Ag4Al3 intermetallic in Immm, orthorhombic, -2% (001) biaxial strain by EAM (force field) (remark: doubtful: it relaxed to a cell whose proportions differ from the given one's by over 8%; without LO-TO splitting) → maximum zone-center phonon frequency (no LO-TO splitting) 271 cm-1
yttrium titanium indium carbide (YTi2InC) in P4/mmm, tetragonal by DFT-r2SCAN (remark: without LO-TO splitting) → maximum zone-center phonon frequency (no LO-TO splitting) 594 cm-1
Nb3V2Cr intermetallic in Cmmm, orthorhombic, under biaxial strain of +3.6% in the (001) plane, other dimensions fixed by DFT-HSE06 (remark: without LO-TO splitting) → maximum zone-center phonon frequency (no LO-TO splitting) 265 cm-1
scandium ruthenium cobalt carbide (ScRuCo2C) in P4/mmm, tetragonal by DFT-PBEsol (remark: without LO-TO splitting) → maximum zone-center phonon frequency (no LO-TO splitting) 581 cm-1